Computed values

We ran DFT-HSE06 on RbHoSe2 (R-3m, No. 166) (remark: 4f levels left out) and found that its calculated band gap is 2.72 eV. When C10H12CuN8O (P-1) is calculated with DFT-HSE06, the calculated band gap is 3.22 eV. When C10H18AgN3O6 (P-1, No. 2) is calculated with DFT-HSE06, the calculated band gap is 2.00 eV. When Sr3CrN4 (Pmn21) is calculated with DFT-r2SCAN, the calculated band gap is 1.68 eV. When ZnMnHfS4 (Imma, No. 74) is calculated with DFT-HSE06, the calculated band gap is 0.60 eV. We ran DFT-HSE06 on BaCa2PuCl8 (P2/m) and found that its calculated band gap is 1.63 eV. When Rb3CeNb2O8 (P-3m1, No. 164) is calculated with DFT-HSE06, the calculated band gap is 3.45 eV. When KBiMn2Cl8 (P-1, No. 2) is calculated with DFT-HSE06, the calculated band gap is 4.05 eV. When PdTiSe2 (P21/c, No. 14) is calculated with DFT-HSE06, the calculated band gap is 0.46 eV. We ran DFT-HSE06 on CsNaThBr6 (P-31c, No. 163) and found that its calculated band gap is 5.73 eV. When CsAgCeBr6 (P-31c, No. 163) is calculated with DFT-HSE06, the calculated band gap is 1.90 eV. We ran DFT-HSE06 on PtC2N2H8Cl2 (P-1, No. 2) and found that its calculated band gap is 3.29 eV.